Simulation summary

crystal	system	theory	remark	reactant adsorption energy (negative if bound) [eV]
dried amorphous SiO2, with strained, exposed Si and 1.4 free OH per nm²	reaction O-H* + SiH3(NiPr2) → O-SiH3* + HNiPr2 (first ligand exchange), 1.45 nm² supercell	r2SCAN+rVV10	not checked against measurements; a more strongly bound state lies off this path; may bind too strongly, as part of the slab is held; one patch of a glass that a learned potential made; the gas binds more strongly elsewhere, from where a barrier would be higher	-0.92